At the HISS level, interstitial H atom in the vicinity of the a-HfO2/a-In2O3 interface (z = 0.9 Å into a-In2O3 (z = 0 at interface 1), nearest bonded atoms 1 O at q = +1 and 1 In at q = -1) (remark: one site in one model; one charge is only metastable; its depth differs with its charge; the same calculation in HSE06 missed its lab check) shows a thermodynamic transition level ε(+1/-1) relative to the valence band maximum of amorphous In2O3 of 4.19 eV.